DFT results

| Formula | Case | Functional | Remark | Intensity-weighted harmonic frequency ΣI_iω_i/ΣI_i [cm-1] |
|---|---|---|---|---|
| H/Si(001)-(2×1) (fully covered apart from the reacting sites) | band of the antisymmetric Ge-H stretch of GeH3 bonded to Ge (4 modes per cell) at the reacting site after the step Ge2H6(g) → GeH3* + GeH3* (at neighbouring atoms of two dimers in one row (bare Ge and bare Ge)), 2.4 nm² cell | DFT-PBEsol | the product may have lower forms | 2081 |